Calculated properties

r2SCAN gives the Ag3SbTe4 (101) surface (I-42m, no. 121) a surface energy σ of 0.23 J/m^2.

r2SCAN+rVV10 gives bismuth orthoarsenate (BiAsO4) (I41/a, no. 88) an E_form of -1.49 eV per atom. In experiments on BiAsO4 (phase not stated), the formation enthalpy is -795.21 kJ/mol (298.15 K).

r2SCAN+rVV10 predicts that the AlSiCN (11-20) surface (P3m1, no. 156) has a VBM depth below vacuum of 5.40 eV.

HSE06 predicts that Ag3TaTe4 (P-43m, no. 215) has a calculated VBM–CBM gap of 1.94 eV.

r2SCAN predicts that pyrochlore bismuth pyrotitanate has a mean atomic volume of 12.5 Å3/atom.

r2SCAN+rVV10 predicts that the (110) surface of Cd4SiAs4 (P-421c) has a VBM depth below vacuum of 5.01 eV.

r2SCAN gives MgTiVB2N2 (R3m) a bulk modulus of 234 GPa.

r2SCAN predicts that PbTh2O2 (P-3m1, no. 164) has a calculated VBM–CBM gap of 0.00 eV.

r2SCAN predicts that ZrSnTe3 (Fddd, no. 70) has a bulk modulus of 25 GPa.

HSE06 predicts that SnGe7B24 (Cm) has a calculated VBM–CBM gap of 2.12 eV.

perturbation theory (r2SCAN) gives KSnSb (P63mc, no. 186) (temperature: 600, bands: hse06, carriers: electrons, doping: 19) an electronic dielectric constant supplied to AMSET of 9.9.

Boltzmann equation in PET-MAD, on a structure that the potential relaxed and DFT didn't predicts that BiAsO3 (P41, no. 76) (temperature: 300) has a directionally averaged lattice contribution to the thermal conductivity at 300 K (MLFF + BTE) of 1.15 W/mK, a κL along the highest-κL direction (BTE, MLIP, 300 K) of 1.17 W/mK, a min. principal κL (300 K, BTE, MLIP) of 1.12 W/mK, a κph anisotropy ratio (max/min, 300 K, MLFF + BTE) of 1.04, a Tr(κL)/3 of the isotope-pure crystal at 300 K from the phonon Boltzmann equation with an ML interatomic potential of 1.15 W/mK and an average phonon linewidth-to-frequency ratio at 300 K from the Boltzmann transport equation with a machine-learned interatomic potential of 5.02 %.

r2SCAN gives the Th4OsCSb2 (0001) surface (P-3m1, no. 164) a surface energy σ of 1.10 J/m^2.

HSE06 gives LN-type zinc metatitanate a net spin moment of 0.00 μB/atom.

r2SCANh gives Cu3GeO4 (P2/m) a calculated VBM–CBM gap of 1.90 eV.

r2SCAN+U gives delafossite YCuO2 (R-3m) a bulk modulus of 126 GPa.

Boltzmann equation in the hybrid HSE06 gives Ba3LaLu2ScO9 (I4mm, no. 107) an off-diagonal share of the phonon thermal conductivity at 300 K calculated with HSE06 of 22 %, a max/min LTC anisotropy at 300 K (DFT-HSE06 + BTE) of 2.04, a HSE06 Boltzmann-transport lattice thermal conductivity κl along the poorest-conducting direction at 300 K of 1.21 W/mK, a mean relative phonon linewidth at 300 K (HSE06) of 4.7 % and a HSE06-BTE ⟨κl⟩ at 300 K of 2.06 W/mK.

r2SCAN predicts that TmZnGa (P63mc, no. 186) has a ρ_calc of 8.84 g/cm³, a decomposition energy (negative if stable) of -66 meV/atom and a density of states at the Fermi level of 0.12 per eV per atom.

r2SCAN+rVV10 predicts that TlBaSn2O6 (Fm-3m) has a ρ_calc of 8.22 g/cm³, a decomposition energy (negative if stable) of 124 meV/atom, an E_coh of 4.73 eV per atom and a density of states at the Fermi level of 0.18 per eV per atom.

derived from AMSET without the carriers' screening of phonons (r2SCAN's bands fitted to HSE06's, with spin-orbit coupling), and from the phonons' Boltzmann equation (r2SCAN) gives wurtzite BeTe (P63mc) (temperature: 300) a peak n-type ZT at 900 K with the lattice thermal conductivity scaled from 300 K of 0.42.

r2SCAN predicts that HfNbC (Pmn21, no. 31) has a bulk modulus of 208 GPa.

HSE06 gives IrPSe (P213, no. 198) a calculated minimum direct band gap of 2.78 eV, a ρ_calc of 10.30 g/cm³ and a decomposition energy (negative if stable) of 16 meV/atom. When it is measured, the density is 10.3 g/cm³ (pyrite type, 298 K, ordered, X-ray density).

r2SCAN+rVV10 predicts that Li2Sn2Te3 (R-3m, no. 166) has a ρ_calc of 5.36 g/cm³, a decomposition energy (negative if stable) of 24 meV/atom and an E_coh of 3.17 eV per atom.

r2SCAN gives the (011) surface of Bi3Ti3O11 (P2/c) a surface energy σ of 0.83 J/m^2.

r2SCAN predicts that Ca3Ta2O8 (I41/a, no. 88) (temperature: 300) has a four-phonon scattering rate of heat-carrying phonons normalized to their total rate at 300 K (Boltzmann equation, r2SCAN functional) of 6.0 % and a thermal-conductivity-weighted median phonon mean free path at 300 K from r2SCAN BTE calculations of 18.1 nm.

HSE06 predicts that MgBr2 (P-3m1) has a calculated VBM–CBM gap of 5.58 eV. Experiment gives it a band gap of 8.2 eV.

r2SCAN+rVV10 gives KCdAs (P63/mmc) a shear modulus of 21 GPa and a tensile modulus of 52 GPa.

r2SCAN gives sodium aurate (NaAuO2) (P21/c, no. 14) a ρ_calc of 7.91 g/cm³, a decomposition energy (negative if stable) of -132 meV/atom and an E_coh of 3.43 eV per atom.

r2SCAN gives Li2TaSbO6 (R3, no. 146) a net spin moment of 0.00 μB/atom.

r2SCAN+rVV10 predicts that calcite-type InBO3 (R-3c) has a net spin moment of 0.00 μB/atom.

r2SCAN predicts that Gd2FeOsB4 (P21/m, no. 11) has a ρ_calc of 10.12 g/cm³, a decomposition energy (negative if stable) of 29 meV/atom, an E_coh of 6.18 eV per atom and a density of states at the Fermi level of 0.19 per eV per atom.

r2SCAN predicts that anti-CdI2-type dititanium monoxide has a root-mean-square band velocity at EF of 4.68 10⁵ m/s, a Drude plasma frequency for E ∥ a of 3.17 eV, a plasma frequency for light polarized along b of 3.17 eV and an ωp (E ∥ c) of 4.87 eV.